Simulation summary

| crystal | symmetry | case | functional | magnetic moment on the Pd atom [Bohr magnetons] | trace of the relaxation volume tensor [Å^3] | minimum Pd-Hf distance [Å] |
|---|---|---|---|---|---|---|
| Hf | P6_3/mmc | Pd_Hf | r2SCAN | 0 | -9.3 | 3.06 |